Compound & Symmetry & Theory & Result & measured \\
\hline
Al2 Ge1 Te1 & I-42d, No. 122 & r2SCAN & crystallographic density D_x 3.94 g/cm³; energy above the lowest-energy combination of other phases -5 meV atom⁻¹; cohesion energy 3.60 eV atom⁻¹ & - \\
La1 N2 & P-1, No. 2 & HSE06 & crystallographic density D_x 6.32 g/cm³; energy above the lowest-energy combination of other phases 103 meV atom⁻¹ & - \\
barite-type strontium sulphate & - & r2SCAN+rVV10 & crystallographic density D_x 4.04 g/cm³; energy above the lowest-energy combination of other phases -330 meV atom⁻¹; cohesion energy 5.22 eV atom⁻¹ & density 4 g/cm³ (celestine) \\
S1 Sc3 Se3 & Pm-3m, No. 221 & r2SCAN+rVV10 & crystallographic density D_x 4.47 g/cm³; energy above the lowest-energy combination of other phases 105 meV atom⁻¹; cohesion energy 5.35 eV atom⁻¹; density of states at the Fermi level 0.24 per eV per atom & - \\
C1 Cu1 Nb2 S2 & P3m1, No. 156 & r2SCAN & crystallographic density D_x 6.13 g/cm³; energy above the lowest-energy combination of other phases 36 meV atom⁻¹; cohesion energy 5.90 eV atom⁻¹; density of states at the Fermi level 0.25 per eV per atom & - \\
BaPd3Sb2 & C2/m & r2SCAN+rVV10 & crystallographic density D_x 8.44 g/cm³; energy above the lowest-energy combination of other phases 29 meV atom⁻¹; cohesion energy 4.27 eV atom⁻¹; density of states at the Fermi level 0.46 per eV per atom & - \\
Au1 Y1 & Cmcm, No. 63 & r2SCAN & crystallographic density D_x 9.98 g/cm³; energy above the lowest-energy combination of other phases -92 meV atom⁻¹; cohesion energy 4.73 eV atom⁻¹; density of states at the Fermi level 0.71 per eV per atom & - \\
Nb2 O6 Pd1 & C2/c, No. 15 & r2SCAN+U & crystallographic density D_x 4.65 g/cm³; energy above the lowest-energy combination of other phases 178 meV atom⁻¹ & - \\
Cu4 Ga4 La3 & Immm, No. 71 & r2SCAN & crystallographic density D_x 6.92 g/cm³; energy above the lowest-energy combination of other phases 35 meV atom⁻¹; cohesion energy 4.00 eV atom⁻¹; density of states at the Fermi level 0.80 per eV per atom & - \\
Hf5TaC6 & C2/m & r2SCAN & crystallographic density D_x 12.98 g/cm³; energy above the lowest-energy combination of other phases -6 meV atom⁻¹; cohesion energy 8.17 eV atom⁻¹; density of states at the Fermi level 0.15 per eV per atom & - \\
defect chalcopyrite zinc gallium telluride & - & r2SCAN+rVV10 & crystallographic density D_x 5.64 g/cm³; energy above the lowest-energy combination of other phases -17 meV atom⁻¹; cohesion energy 2.98 eV atom⁻¹ & density 5.67 g/cm³ (defect chalcopyrite, structure type marked uncertain) \\
Na3In2Sn & P21/m & r2SCAN & crystallographic density D_x 4.39 g/cm³; energy above the lowest-energy combination of other phases 24 meV atom⁻¹; cohesion energy 2.12 eV atom⁻¹; density of states at the Fermi level 0.28 per eV per atom & - \\
alpha-tristrontium phosphate & R-3m, No. 166 & r2SCAN & crystallographic density D_x 4.52 g/cm³; energy above the lowest-energy combination of other phases -48 meV atom⁻¹; cohesion energy 5.84 eV atom⁻¹ & density 4.53 g/cm³ (trigonal) \\
wurtz-kesterite copper zinc tin sulphide & - & r2SCAN & crystallographic density D_x 4.60 g/cm³; energy above the lowest-energy combination of other phases 9 meV atom⁻¹; cohesion energy 3.61 eV atom⁻¹ & Cu2ZnSnS4 (tetragonal): density 4.55 g/cm³ (calculated from X-ray cell) \\
La2Cu5Ge3 & Ibam & r2SCAN & crystallographic density D_x 7.58 g/cm³; energy above the lowest-energy combination of other phases 51 meV atom⁻¹; cohesion energy 4.37 eV atom⁻¹; density of states at the Fermi level 0.48 per eV per atom & - \\
BaNdAl3O7 & Cmm2 & r2SCAN & crystallographic density D_x 4.70 g/cm³; energy above the lowest-energy combination of other phases 29 meV atom⁻¹ & - \\
La5P4Te & Immm & r2SCAN+rVV10 & crystallographic density D_x 5.46 g/cm³; energy above the lowest-energy combination of other phases 20 meV atom⁻¹; cohesion energy 5.63 eV atom⁻¹; density of states at the Fermi level 0.23 per eV per atom & - \\
Ac5 O12 Pt2 & C2/m, No. 12 & r2SCAN & crystallographic density D_x 8.92 g/cm³; energy above the lowest-energy combination of other phases -10 meV atom⁻¹; cohesion energy 5.99 eV atom⁻¹ & - \\
C1 Pb1 Th2 & P6_3/mmc, No. 194 & r2SCAN & crystallographic density D_x 11.06 g/cm³; energy above the lowest-energy combination of other phases 16 meV atom⁻¹; cohesion energy 6.07 eV atom⁻¹; density of states at the Fermi level 0.53 per eV per atom & - \\
Tl5Pb4 & I4/mmm & r2SCAN & crystallographic density D_x 11.11 g/cm³; energy above the lowest-energy combination of other phases 3 meV atom⁻¹; cohesion energy 2.43 eV atom⁻¹; density of states at the Fermi level 0.44 per eV per atom & - \\
Ag5 Au4 Sn1 & P-1, No. 2 & r2SCAN & crystallographic density D_x 13.39 g/cm³; energy above the lowest-energy combination of other phases 30 meV atom⁻¹; cohesion energy 3.18 eV atom⁻¹; density of states at the Fermi level 0.28 per eV per atom & - \\
Ca5 In2 Sb6 & Pbam, No. 55 & r2SCAN+rVV10 & crystallographic density D_x 4.90 g/cm³; energy above the lowest-energy combination of other phases -23 meV atom⁻¹; cohesion energy 3.47 eV atom⁻¹ & density 4.87 g/cm³ (orthorhombic, X-ray density) \\
Sr3GeO5 & I4cm & r2SCAN & crystallographic density D_x 5.18 g/cm³; energy above the lowest-energy combination of other phases 24 meV atom⁻¹; cohesion energy 5.38 eV atom⁻¹ & - \\
Ga1 Sb1 Ti6 & Amm2, No. 38 & r2SCAN & crystallographic density D_x 5.81 g/cm³; energy above the lowest-energy combination of other phases 13 meV atom⁻¹; cohesion energy 4.57 eV atom⁻¹; density of states at the Fermi level 0.52 per eV per atom & - \\
Ni1 P1 Sc1 & Pnma, No. 62 & r2SCAN & crystallographic density D_x 5.39 g/cm³; energy above the lowest-energy combination of other phases -68 meV atom⁻¹; cohesion energy 5.30 eV atom⁻¹; density of states at the Fermi level 0.05 per eV per atom & - \\
Ag1 As2 In3 Se2 & P-4m2, No. 115 & r2SCAN & crystallographic density D_x 5.57 g/cm³; energy above the lowest-energy combination of other phases 7 meV atom⁻¹; cohesion energy 3.06 eV atom⁻¹; density of states at the Fermi level 0.00 per eV per atom & - \\
Ba1 O8 P2 Sr2 & R3m, No. 160 & r2SCAN & crystallographic density D_x 4.73 g/cm³; energy above the lowest-energy combination of other phases 16 meV atom⁻¹; cohesion energy 5.84 eV atom⁻¹ & - \\
Mg2 Te3 Zn1 & Cc, No. 9 & r2SCAN+rVV10 & crystallographic density D_x 4.35 g/cm³; energy above the lowest-energy combination of other phases 14 meV atom⁻¹; cohesion energy 2.97 eV atom⁻¹ & - \\
Sc1 Si1 Y1 & I4/mmm, No. 139 & r2SCAN & crystallographic density D_x 3.91 g/cm³; energy above the lowest-energy combination of other phases -26 meV atom⁻¹; cohesion energy 5.01 eV atom⁻¹; density of states at the Fermi level 0.54 per eV per atom & - \\
rhombohedral Al4C3 & R-3m & r2SCAN+rVV10 & crystallographic density D_x 2.99 g/cm³; energy above the lowest-energy combination of other phases -225 meV atom⁻¹; cohesion energy 5.67 eV atom⁻¹ & density 2.95 g/cm³ (D71) \\
Ho3 O6 V1 & R-3, No. 148 & r2SCAN+U & crystallographic density D_x 7.98 g/cm³; energy above the lowest-energy combination of other phases 19 meV atom⁻¹ & - \\
Ge1 Sc1 Tb1 & I4/mmm, No. 139 & PBEsol & crystallographic density D_x 6.79 g/cm³; energy above the lowest-energy combination of other phases 8 meV atom⁻¹; density of states at the Fermi level 1.28 per eV per atom & - \\